Calculated properties

| Crystal | Space group | System | Method | Remark | Result |
|---|---|---|---|---|---|
| the gas-phase ion-pair formation e⁻ + NsBu2 → CH3CHNCH(CH3)CH2CH3⁺ + C2H5⁻ + e⁻ | - | parent molecule: di-sec-butylaminyl radical | PBE0-D3(BJ)//ωB97X-D3(BJ) | not checked against measurements | thermochemical threshold energy at 0 K 9.42 eV |
| tetragonal Ta₅Ni₄P₄ | I4/m | r2SCAN-relaxed structure | r2SCAN + Boltzmann transport with a constant mean free path | this method missed its lab check | ordinary weak-field Hall coefficient at 295 K (negative if electron-like) (field along a) 2.62 ×10⁻¹⁰ m³/C; ordinary weak-field Hall coefficient at 295 K (negative if electron-like) (field along c) 2.39 ×10⁻¹⁰ m³/C; ordinary weak-field Hall coefficient at 295 K (negative if electron-like) (averaged over directions) 2.54 ×10⁻¹⁰ m³/C |
| H₂ adsorbed on Mo(110) already carrying 10.7 F adatoms per square nanometre | - | lateral cell area: 1.12 nm² | RPBE//rev-vdW-DF2 | the same calculation in rev-vdW-DF2 missed its lab check on clean surfaces; an adsorbed state may be short-lived; the layer has a lower arrangement that the search missed | adsorption energy (negative if bound) -0.13 eV |
| amorphous phase of Si₄O₅N₂ | - | one triplet O2 molecule, at one cell's bottleneck, in a ring of 7 Si, 3 N and 4 O atoms, centred 2.1 Å from the nearest atom of the undisturbed glass, closest contact O to O 2.40 Å, at the transition state | r2SCAN+rVV10 | a learned potential made the glass; the search can miss sites where the gas takes an electron or reacts | Bader charge of the molecule -0.10 e; share of the free molecule's spin that stays on it 0.95; bond length in the molecule 1.226 Å; largest displacement of an atom of the glass 0.41 Å; strain energy of the glass 0.62 eV |
| clean (0001) surface of ruthenium | - | bis(ethylcyclopentadienyl)ruthenium adsorbed on a full inhibitor layer of diethyl sulfide (bound by Et2S → C2H5S* + C2H5*; 2.5 per nm²), 1.57 nm² surface unit cell, gas-phase pressure of 10 Pa | transition-state theory on optB88-vdW//r2SCAN+rVV10 | not checked against measurements; with estimated vibrations | log10 of the equilibrium fractional coverage by the intact molecule, ignoring reactions (250 °C) -5.4 |
| gaseous MoO2Cl2(CO) | - | - | PBE0-D3(BJ) | - | dipole moment 1.76 D; HOMO energy -9.82 eV; computed HOMO-LUMO gap 6.26 eV; zero-point energy 41.0 kJ/mol; standard entropy at 298 K 423 J/(mol K); harmonic wavenumber of the strongest infrared band 1031 cm-1 |
| an isolated pair of neutral O and Bi atoms | - | lowest electronic state found, relative to the separate atoms | scalar-relativistic PBE0 | not checked against measurements; lacks spin-orbit coupling, which matters here | interaction energy (1.5 Å apart) 2.204 eV; interaction energy (1.6 Å apart) -0.830 eV; interaction energy (1.8 Å apart) -3.205 eV |
| Ge(100)-(2×1) with 0.5 ML OH and 0.5 ML H, one of each per dimer, every OH on the same side of the dimer row | - | reaction O-H* + ZrCl4 → O-ZrCl3* + HCl (first ligand exchange), lateral cell area of 1.28 nm² | RPBE//r2SCAN+rVV10 | not checked against measurements | adsorption energy before reaction (negative if bound) -0.11 eV; reaction energy (from the separated reactants to the separated products) 0.36 eV; reaction energy (from the separated reactants to the adsorbed products, before desorption) 0.43 eV; desorption energy of the gaseous product -0.07 eV |